DFT results

monoclinic KSe<sub>3</sub> (potassium selenide) (space group C2) by an independent-particle absorption spectrum (r²SCAN+rVV10, shifted to HSE06's gap) -> long-wave birefringence by independent particles 0.857, spread of the onset of absorption between polarisations 0.50 eV, long-wave refractive index by independent particles 2.73, electronic permittivity by independent particles 7.47, limiting solar efficiency of a film 100 nm thick 21.4 %, calculated height of the onset of absorption above the band gap 0.06 eV
Mg11Zn(NO3)2(OH)14F8 (space group P1) by r²SCAN+rVV10 -> shear modulus 26 GPa, Young's modulus 66 GPa
MgI2 (space group P42/mnm) by HSE -> magnetic moment 0.00 μB per atom
monoclinic Tl<sub>4</sub>In<sub>4</sub>(BH<sub>4</sub>)I<sub>7</sub> (space group Pm) by r²SCAN+rVV10 -> formation energy -0.44 eV per atom
rhombohedral KAcS<sub>2</sub> (potassium actinium sulfide) (space group R-3m) by G0W0@r²SCAN -> calculated excess of the least direct gap over the band gap by G0W0, before the exciton 0.13 eV
orthorhombic Tb-Au-Zn compound Tb<sub>3</sub>Au<sub>5</sub>Zn<sub>6</sub> (space group Immm) by r²SCAN -> density 11.79 g/cm³, energy above competing phases -1 meV/atom, states at Fermi level 0.41 per eV per atom
monoclinic NiMnIn<sub>2</sub>O<sub>6</sub> (nickel manganese indium oxide) (space group P2<sub>1</sub>/c) by r²SCAN+U -> gain of a spin spiral over the lowest collinear order 0.0 meV per magnetic atom, twist of the spin spiral 0 ° per nm, angle from collinear of the spiral's nearest spins that turn 0.00 °, share of a twist's cost that competing couplings take away 35 %
hexagonal LiMoN<sub>2</sub> (lithium molybdenum nitride) (space group P6<sub>3</sub>/mmc), (10-13) surface plane by r²SCAN -> work function 4.75 eV